DFT results

[r2SCAN] rock-salt CaO (Fm-3m): elastic constant C33 = 232 GPa, elastic constant C44 = 79.4 GPa, elastic constant C66 = 79.4 GPa; vs experimental value: C44 80.03 GPa (lime, single crystal, 298 K)